First-principles data

According to DFT (PBE), hexagonal ZrTiInN in P-6m2 has a mean density of states in a window of roughly ±0.4 eV centred on E_F of 0.512 states/eV per atom.

At the DFT (PBE) level, N-site S (next to 2 Hf, 1 Ti and 3 Zr) in monoclinic HfZr2TiN4 in P2/m (25% S substitution) shows a mean density of states in a window of roughly ±0.4 eV centred on E_F of 0.359 states/eV per atom.

At the DFT (PBE) level, monoclinic Hf5ZrAlGaN2 in Cm shows a mean density of states in a window of roughly ±0.4 eV centred on E_F of 0.501 states/eV per atom.

At the DFT (PBE) level, MnPdSi in P-62m shows a mean density of states in a window of roughly ±0.4 eV centred on E_F of 0.451 states/eV per atom, a spin polarisation in the vicinity of the Fermi level of -50.08 % and a maximum local spin moment of 3.023 μ_B.

According to DFT (PBEsol), monoclinic HfWO4 in Pc has a mean density of states in a window of roughly ±0.4 eV centred on E_F of 0.343 states/eV per atom.

At the optB88-vdW level, S-site Br in hexagonal Hf2S (dihafnium sulfide) in P63/mmc (1 out of 8) shows a mean density of states in a window of roughly ±0.4 eV centred on E_F of 0.505 states/eV per atom.

According to DFT (PBEsol), a neutral Hf vacancy in HfZrCN in P4/mmm (32-atom cell) has a mean density of states in a window of roughly ±0.4 eV centred on E_F of 0.194 states/eV per atom.

According to DFT (PBEsol), cubic Ta4InTe4Se4 in F-43m has a mean density of states in a window of roughly ±0.4 eV centred on E_F of 0.595 states/eV per atom.

According to DFT (LDA), orthorhombic PtNi2Al3 in Cmmm has a mean density of states in a window of roughly ±0.4 eV centred on E_F of 0.386 states/eV per atom.

According to DFT (r2SCAN), substitutional Pb in orthorhombic Ga (gallium) in Cmce (biaxial ε_∥ = +2.4% on (100), 25% Pb) has a mean density of states in a window of roughly ±0.4 eV centred on E_F of 0.328 states/eV per atom.

At the DFT (r2SCAN) level, orthorhombic TiTaGe2Si2 in F222 shows a mean density of states in a window of roughly ±0.4 eV centred on E_F of 0.274 states/eV per atom.

According to DFT (r2SCAN), a neutral Ti monovacancy in rhombohedral ordered Zr0.5Ti0.5N in R-3m (cell size N_atoms = 28) has a mean density of states in a window of roughly ±0.4 eV centred on E_F of 0.284 states/eV per atom.

At the DFT (r2SCAN) level, tetragonal BaYCu2O5 in P4/mmm shows a mean density of states in a window of roughly ±0.4 eV centred on E_F of 0.428 states/eV per atom.

According to DFT (PBE), a neutral Co self-interstitial in cubic Ti3Co20B6 in Fm-3m (cell size N_atoms = 29) has a mean density of states in a window of roughly ±0.4 eV centred on E_F of 1.052 states/eV per atom, a spin polarisation in the vicinity of the Fermi level of -50.88 % and a maximum local spin moment of 1.651 μ_B.

According to DFT (LDA), Al-site Cu in L12 tantalum trialuminide (1 out of 24) has a mean density of states in a window of roughly ±0.4 eV centred on E_F of 0.555 states/eV per atom.

At the DFT (PBEsol) level, a neutral Li monovacancy (site 2 of 2) in monoclinic LiCdGa2 in P2/m (cell size N_atoms = 24) (remark: doubtful: the k-mesh, or the interpolation on it, may be too coarse) shows a mean density of states in a window of roughly ±0.4 eV centred on E_F of 0.322 states/eV per atom.

At the DFT (PBE) level, cubic NbC (niobium carbide) in F-43m shows a mean density of states in a window of roughly ±0.4 eV centred on E_F of 0.499 states/eV per atom.

At the DFT (PBE) level, Ru4Ir in P-3m1 shows a mean density of states in a window of roughly ±0.4 eV centred on E_F of 0.878 states/eV per atom.

At the DFT (r2SCAN) level, hexagonal SbNbS4 in P-6m2 shows a mean density of states in a window of roughly ±0.4 eV centred on E_F of 0.513 states/eV per atom.

At the revTPSS level, Ta-site W in orthorhombic TaTi3Si4 in Pmmm (1 out of 4) shows a mean density of states in a window of roughly ±0.4 eV centred on E_F of 0.579 states/eV per atom.

At the DFT (PBE) level, the neutral O interstitial in cubic NaAg2 in Fd-3m (cell size N_atoms = 24) shows a mean density of states in a window of roughly ±0.4 eV centred on E_F of 0.277 states/eV per atom.

According to DFT (PBEsol), O substituting for N in TiMoN2 in P-3m1 (1 in 18) has a mean density of states in a window of roughly ±0.4 eV centred on E_F of 0.310 states/eV per atom.

According to PW91, neutral antisite Ta on the Nb sublattice in trigonal TaNbC in P3m1 (cell size N_atoms = 27) has a mean density of states in a window of roughly ±0.4 eV centred on E_F of 0.357 states/eV per atom.

According to rev-vdW-DF2, hexagonal NbWS2Se2 in P-6m2 has a mean density of states in a window of roughly ±0.4 eV centred on E_F of 0.400 states/eV per atom.